Calculated properties

compound & symmetry & system & theory & remark & result \\
\hline
elementary step CH$_2$C(C)C(CH$_2$)CH$_2$* + * → CH$_2$C(C)C(CH)CH$_2$* + H* on Ru(10-15) & - & - & RPBE//rev-vdW-DF2 & - & activation energy from the adsorbed reactant 1.20 eV \\
amorphous InGaZn$_4$O$_7$ capped with amorphous Al$_2$O$_3$ & - & Zn atom (bonded to 3 O at 1.97 to 2.09 Å and 1 C at 2.04 Å; bonded to the added C; 3.8 Å into the amorphous InGaZn4O7 from the interface) at C on O's site with added H (charge 0; spin moment 1 μB; 1.4 Å into the amorphous InGaZn4O7 from the interface) in a stack & HSE06 ΔSCF & atoms' shifts narrowly missed their lab check; one small model of the interface; the mean of any spin-split line; includes a wider rearrangement of the stack; a lower structure may be missing & defect-induced shift in the Zn 2p binding energy of the same atom 0.09 eV \\
adlayer of SiCl on the Si-terminated (111) surface of CoSi$_2$ & - & 1.12 nm² surface supercell & optB88-vdW//rev-vdW-DF2 & not checked against measurements & E$_f$/adsorbate (mean) at 0.9 per nm², gas references SiH$_4$, HCl and H$_2$ -1.28 eV; E$_f$/adsorbate (mean) at 5.4 per nm², gas references SiH$_4$, HCl and H$_2$ -1.50 eV; E$_f$/adsorbate (mean) at 8.1 per nm², gas references SiH$_4$, HCl and H$_2$ -1.48 eV; E$_f$/adsorbate (mean) at 9.9 per nm², gas references SiH$_4$, HCl and H$_2$ -1.06 eV \\
amorphous HfO2 with 6.7 OH per nm² & - & surface Hf atom (bonded to 6 O, and to O of the adsorbate; 3.1 Å below the adsorbate-free surface's top heavy atom) beside the adsorbed product of the step O-HfCl3* + H2O → O-HfCl2(OH)* + HCl (earlier: HfCl4 binds at O-H and loses Cl as HCl), coverage 0.84 per nm² & r2SCAN ΔSCF on r2SCAN+rVV10 geometries & its lab check passed, but had no case like this; one small patch, and a learned potential made the glass; its calibration, in a metal, may not carry over; the product may have lower forms; less sure for a transition metal in a compound & hafnium 4f7/2 ionisation energy referred to the adsorbate-free surface's vacuum level after calibration against a single measured line 21.13 eV \\
a-InGaZnO$_4$ obtained at a quenching rate of 270 K ps⁻¹ & - & In atom (bonded to 6 O at 2.17 to 2.32 Å), defect-free quenched configuration #8 & LAK on r2SCAN geometries & such values missed their lab check, which had only other elements; a learned potential made the glass & ¹¹⁵In NMR quadrupolar coupling parameter C_Q -190 MHz \\
amorphous multicomponent oxide with In, Ga and Zn cations in a mole ratio of 2:2:1 & - & In atom (neighbours O at 2.17, 2.19, 2.22, 2.24, 2.24 and 2.25 Å; nearest metal Ga at 2.93 Å; 2.3 Å from the defect) at interstitial H (charge +1; as a hydroxyl; nearest metals In at 2.3 Å, Ga at 2.6 Å, In at 2.6 Å, In at 2.7 Å and Ga at 2.9 Å) & LAK on r2SCAN geometries & such values missed their lab check, which had only other elements; a learned potential made the glass & ¹¹⁵In NMR quadrupolar coupling parameter C_Q -110 MHz; asymmetry parameter η of the electric field gradient tensor 0.18 \\
elemental silicon-I & - & substitutional bismuth atom neighboring nitrogen at an interstitial site, charge +1, Cs symmetry, local vibrational mode: the 3rd highest of 3, mostly of atoms other than the defect's N & r2SCAN & - & fractional contribution to the mode kinetic energy from a Si neighbour 1.75 Å away from the N of the defect 0.42; fractional contribution to the mode kinetic energy from a Si neighbour 1.74 Å away from the N of the defect 0.24; fractional contribution to the mode kinetic energy from a Si neighbour 1.73 Å away from the N of the defect 0.14 \\
gas-phase ion-pair formation e⁻ + SnH2(iPr) → SnH2⁻ + iPr⁺ + e⁻ & - & - & B2GP-PLYP-D3(BJ)//ωB97X-D3(BJ) & not checked against measurements & 0 K thermochemical limit for the reaction 7.62 eV \\
4-layer stack of InSe in AbbA CaaC AbbA BaaB stacking & - & site letters run upward through the stack, cations lowercase and anions uppercase & HSE06 on r2SCAN+rVV10 geometries & not checked against measurements & average electrostatic potential at the atoms of layer 2 relative to those of layer 1 (layers numbered from the bottom) 13.5 mV; average electrostatic potential at the atoms of layer 3 relative to those of layer 2 (layers numbered from the bottom) -0.4 mV; average electrostatic potential at the atoms of layer 4 relative to those of layer 3 (layers numbered from the bottom) -13.3 mV \\
amorphous multicomponent oxide with In, Ga and Zn cations in a mole ratio of 2:1:2 & - & O atom (bonded to 3 Zn; 2.51 Å from the defect) at interstitial H (charge -1; as H on metal; nearest metals Zn at 1.5 Å, Zn at 1.9 Å, Zn at 2.3 Å, In at 2.7 Å and Zn at 3.3 Å) & HSE06 on r2SCAN geometries & such values missed their lab check; a learned potential made the glass; usually not the lowest form at this charge; includes a lasting rearrangement of the glass & nuclear quadrupole coupling constant C_Q of ¹⁷O 3.73 MHz \\
C vacancy near the interface of SiO2 on 4H-SiC(1-100) & - & on the 4H-SiC side, 5.6 Å from interface 1, site with 4 Si nearest neighbors & r2SCAN & one site in one model; a metastable level in HSE06; the same calculation in HSE06 missed its lab check & E$_t$ − E$_v$ (0/-1), 4H-SiC 2.20 eV \\
model native oxide of Cu: Cu$_2$O(100), bridging OH coverage 5.6 per nm² & - & reaction O-H* + Hf(NMe2)4 → O-Hf(NMe2)3* + HNMe2 (Hf(NMe2)4 = tetrakis(dimethylamido)hafnium) at a full inhibitor layer of 3-hexyne (bound by hexyne + H* → C6H11*; 2.8 per nm²), less one molecule per cell,, 1.43 nm² slab cell, gas phase at 10 Pa & transition-state theory on rev-vdW-DF2//r2SCAN+rVV10 & not checked against measurements; with estimated vibrations & Arrhenius activation energy of the reaction from the adsorbed state at 250 °C 0.68 eV; decadic logarithm of the rate coefficient in s⁻¹ for reaction out of the adsorbed state at 250 °C 2.1; decadic logarithm of the reverse reaction rate constant, k in s⁻¹, at 250 °C 5.2; log10 of the probability of reaction per gas-surface collision at 250 °C -11.2 \\
hexafluorobutadiene adsorbed on 4H-SiC(0001), with one OH on each top Si atom & - & molecular adsorption, coverage 1.02 nm⁻² & r2SCAN+rVV10 & an idealized termination & shortest nonbonded F···H distance between adsorbate F and surface H 2.31 angstrom \\
hexagonal lanthanum(III) oxide & No. 164 & oxygen vacancy neighboring hydrogen at an interstitial site, most favourable atomic arrangement for each defect charge & DD-r2SCAN & the supercell may bias an open shell's anisotropy; not checked against measurements & lowest eigenvalue of the elastic dipole tensor in charge state -3, with the Fermi level at the VBM (positive for lattice expansion) 6.1 eV; intermediate principal value of the elastic dipole tensor (positive = expansive) for charge state -3, Fermi level at the VBM 13.2 eV; most positive principal value of the elastic dipole tensor for charge state -3, Fermi level pinned at the VBM (positive for an expansive defect) 13.2 eV \\
single Mo atom on suspended single-layer InSe with one V_Se in the top face & - & deposited from above, final relaxed position, 63 atoms in the periodic sheet & HSE06+rVV10 on r2SCAN+rVV10 geometries & - & HOMO level, with the atom-side vacuum level as zero -5.65 eV; energy of the lowest unoccupied state referenced to the atom-side vacuum level -4.29 eV \\
gaseous VO2F⁻ & - & doublet, anion of: fluorodioxovanadium & ωB97X-D3(BJ) & - & ω_1 (harmonic, 6 modes in ascending order) 120 cm^-1; ω_2 (harmonic, 6 modes in ascending order) 228 cm^-1; ω_3 (harmonic, 6 modes in ascending order) 322 cm^-1; ω_4 (harmonic, 6 modes in ascending order) 603 cm^-1; ω_5 (harmonic, 6 modes in ascending order) 980 cm^-1; ω_6 (harmonic, 6 modes in ascending order) 1004 cm^-1 \\
intermediate in the aqueous cleavage of the Si-O bond of Si(CH3)-O at a corner of the cage Si4O6, whose other corners bear H (a cluster model of a low-k organosilicate) by HF with H3O⁺ & - & 3 further explicit waters, etchant at 1 mol/L, its parts already together, associative path; at this point: adduct & B3LYP-D4/C-PCM & - & Si–O distance to the leaving group 1.790 angstrom; Si–F distance to the incoming group 1.809 angstrom; bond angle between the newly attached and departing groups 177 ° \\
clean (101)-oriented anatase-type TiO$_2$ surface & - & surface O atom (bonded to 3 Ti, and to Hf of the adsorbate; 0.5 Å below the adsorbate-free surface's top heavy atom) beside the adsorbed product of the step Hf(NMe2)4 → Hf(NMe2)3* + NMe2*, at a coverage of 0.86/nm² & HSE06 ΔSCF on r2SCAN+rVV10 geometries & its lab check passed, but had no case like this; the product may have lower forms & oxygen 1s ionisation energy referred to the adsorbate-free surface's vacuum level after calibration against a single measured line 536.13 eV; XPS chemical shift of O 1s from the substrate component 0.48 eV \\
polar orthorhombic (Pca21) Hf0.5Zr0.5O2 with Dy on 12.5% of the cation sites and compensating vacancies on 3.12% of the O sites & - & stress-free, one quasi-random Hf14Zr14Dy4O62 cell, lowest unconstrained path found for polarization reversal in 32 formula units & HSE06 on r2SCAN+rVV10 geometries & not checked against measurements & activation barrier for ferroelectric switching 72.6 meV per formula unit \\
MoOCl$_4$ adsorbed on NH-precovered Mo(110) with 5.3 NH per nm² & - & 1.12 nm² surface supercell & rev-vdW-DF2 & the layer rearranges into a higher form than its reference, and a lower one may exist; a pose with a barely broken bond is lower; an adsorbed state may be short-lived; it may split as it lands & q$_{Bader}$(ads) -2.37 e; work-function difference between the surface with and without the adsorbate 1.24 eV; highest harmonic vibrational frequency of the adsorbate 477 cm^-1 \\
amorphous multicomponent oxide with In, Ga and Zn cations in a mole ratio of 1:2:1 & - & Ga atom (bonded to 4 O at 1.85 to 1.88 Å), defect-free quenched configuration #2 & r2SCAN & such values missed their lab check; a learned potential made the glass & ⁷¹Ga QCC (C_Q) -5.9 MHz; asymmetry parameter η of the electric field gradient tensor 0.84 \\
AlMe3 adsorbed on TiN(111), with a full layer of O in the places of the next N, and H on one O in three & - & molecular adsorption, coverage 1.08 nm⁻² & vdW-DF2 & not checked against measurements; an idealized termination; counts from the monomer, though the vapour can be largely dimers & adsorption energy E$_{ads}$ (negative = exothermic) -1.22 eV \\
gaseous InH3(NH3) & - & name: amminetrihydridoindium & CCSD(T)//ωB97X-D3(BJ) & not checked against measurements & vertical IP 9.66 eV; adiabatic ionisation energy (cation relaxes to weakly associated fragments) 8.00 eV; AEA (anion consists of loosely bound fragments) 0.04 eV; VDE of the anion (dissociated into weakly bound fragments) 1.40 eV \\
Ca and Si co-doped wurtzite GaN (16.7% and 16.7% of cation sites, respectively) & - & (0001) growth plane, -2% biaxial strain, disorder represented by a single quasi-random Ga$_{32}$Ca$_8$Si$_8$N$_{48}$ supercell & PBEsol & not checked against measurements & cell parameter a 3.173 angstrom; lattice constant c 5.284 angstrom \\
Y$_2$Si$_2$O$_7$ glass & - & reaction Y-O + H2O → Y-OH + H-O of one molecule with one Y-O bond, at one 2.19 Å bond picked as typical, with the attacked Y bonded to 7 O, and the leaving O to 1 Si and 2 Y at angles of 108° and 141° to the bond, at the transition state & r2SCAN+rVV10 & a learned potential made the glass; other bonds change too; the attacked bond doesn't fully break & attacked-Y Bader charge 2.28 e; QTAIM charge of the leaving O atom -1.52 e; Bader charge on the O atom of the molecule -1.33 e; transferred-H Bader charge 0.66 e \\
hexagonal gallium(III) nitride & No. 186 & wurtzite phase, under uniaxial tensile stress in the [10-11] direction & r2SCAN & not checked against measurements & nominal tensile strain at the stress maximum 17.5 % \\
Na and Ga co-doped wurtzite ZnO (25% and 25% of cation sites, respectively) & - & fully relaxed, one Zn$_{24}$Na$_{12}$Ga$_{12}$O$_{48}$ SQS, uniform switching through the layered hexagonal (P6_3/mmc) structure & r2SCAN+rVV10 & - & mean displacement of the anion sublattice relative to the cation sublattice 1.198 angstrom; path-averaged effective charge of an anion -2.02 e \\
Mg and Hf co-doped wurtzite GaN (4.17% and 4.17% of cation sites, respectively) & - & fully relaxed, single Ga$_{44}$Mg$_2$Hf$_2$N$_{48}$ SQS & HSE06 & not checked against measurements & k_t² 2.4 % \\
Ta(CH$_3$) on Al-terminated Al$_3$Ta(110) & - & - & r2SCAN+rVV10//rev-vdW-DF2 & the same calculation in rev-vdW-DF2 missed its lab check & E$_f$ [reference phases: Ta(s), CH$_4$(g), H$_2$(g)] 2.16 eV \\
Au3 cluster on Ag(111) & - & unreacted adsorbed state & r2SCAN+rVV10 & this method missed its lab check & energy of the heaped or upright form less the flat-lying form 0.88 eV \\
Hf(MeCp)2Me(OMe) adsorbed on bare Co(0001) & - & molecular adsorption, coverage 0.68 nm⁻² & r2SCAN+rVV10 & at best metastable, as a reacted form is lower in r2SCAN+rVV10 & total Bader charge summed over the adsorbate atoms, net of nuclear charge 0.11 e; ΔΦ$_{ads}$ -1.68 eV; size of the Hirshfeld-partitioned spin moment on the adsorbed species 0.09 μ_B \\
Ti$_3$AlC(001)/m-HfO$_2$(001)/Ti$_3$AlC(001) stack & - & O atom (bonded to 1 Al at 1.87 Å and 2 Hf at 2.02 to 2.21 Å; 1.7 Å into the monoclinic HfO2(001) from the electrode's outer plane) in a stack & r2SCAN ΔSCF & atoms' shifts narrowly missed their lab check; one small model of the interface; the stack's own moments are left out; the shift's zero is unsure by a few tenths of an eV & E$_B$ − ⟨E$_B$⟩ for O 1s (average taken in monoclinic HfO$_2$(001), 3–5.5 Å from the metal) -0.71 eV \\